First-principles data

[hybrid DFT (HSE06)] Se at the site of a nitrogen dangling bond with two Ga neighbours and one Al neighbour, near a SiO2–polar Al0.25Ga0.75N interface, N-face Al0.25Ga0.75N(000-1)/SiO2, interface no. 2, 1.1 Å on the Al0.25Ga0.75N side (remark: one site in one model; this method missed its lab check): Fermi contact coupling of 77Se at the atom carrying the most spin, charge state +1 = 684.9 MHz